Computed values

YVO4 (I41/amd), +0.5% uniaxial strain along [001]
functional: PET-OMAD-S (machine-learned potential)
strain energy: 0.259 meV atom⁻¹
applied uniaxial stress (σ > 0 for tension): 1.255 GPa

LaZnPO (R-3m), -4.5% uniaxial strain along [11-20]
functional: r2SCAN+D3(BJ)
strain energy: 18.43 meV atom⁻¹
applied uniaxial stress (σ > 0 for tension): -7.200 GPa

NaIrTe2 (P63/mmc), (0001) plane strained biaxially by +1.5%, remaining dimensions unchanged
functional: LDA
strain energy: 5.423 meV atom⁻¹
mean in-plane normal stress in the tension-positive convention: 2.238 GPa

RbK2LaBr6 (R3), +0.5% (0001) biaxial strain
functional: WC
strain energy: 0.135 meV atom⁻¹
mean in-plane normal stress in the tension-positive convention: 0.107 GPa

δ-AuSn, +2.4% (0001) biaxial strain
functional: PET-OMat-S (machine-learned potential)
strain energy: 8.473 meV atom⁻¹
mean in-plane normal stress in the tension-positive convention: 2.391 GPa

SnO2 (Pbca), +1% biaxial strain in the (001) plane
functional: SevenNet-l3i5 (machine-learned potential)
strain energy: 2.184 meV atom⁻¹
mean in-plane normal stress in the tension-positive convention: 2.733 GPa

Al2B3N5 (R3m), -1.5% biaxial strain in the (0001) plane
functional: r2SCAN
strain energy: 7.552 meV atom⁻¹
mean in-plane normal stress in the tension-positive convention: -10.83 GPa

boron monoselenide (R-3m), +1.6% (0001) biaxial strain
functional: PET-MAD-S 1.6+D3(BJ) (machine-learned potential)
strain energy: 6.287 meV atom⁻¹
mean in-plane normal stress in the tension-positive convention: 3.985 GPa

1T-vanadium diselenide (P-3m1), -1% uniaxial deformation along [0001]
functional: LDA
remark: doubtful
strain energy: 0.390 meV atom⁻¹
applied uniaxial stress (σ > 0 for tension): -0.438 GPa

HfZrO4 (Pmn21), +3% uniaxial strain along [100], other dimensions held
functional: PET-OMAD-S (machine-learned potential)
strain energy: 8.373 meV atom⁻¹
applied uniaxial stress (σ > 0 for tension): 8.747 GPa

Pt5Au (P4/mmm), -1.2% biaxial strain in the (001) plane
functional: EAM (force field)
strain energy: 1.677 meV atom⁻¹
mean in-plane normal stress in the tension-positive convention: -1.447 GPa

β-GaSe (P63/mmc), +1% biaxial strain in the (10-10) plane
functional: r2SCAN+D3(BJ)
strain energy: 1.052 meV atom⁻¹
mean in-plane normal stress in the tension-positive convention: 0.671 GPa